Formula; Symmetry; Method; Cell volume per atom [Å3/atom]
Zr4PdNi; I422; HSE12; 19.2
Pt5Cu3; R-3m; MACE-MPA-0 (machine-learned potential); 14.4